Nb2Te3 (space group P21/m, no. 11)
functional: HISS
density of states within about 0.2 eV of the Fermi energy: 0.261 states/eV per atom

Ag3Al (space group R-3m, no. 166)
functional: SG4
density of states within about 0.2 eV of the Fermi energy: 0.301 states/eV per atom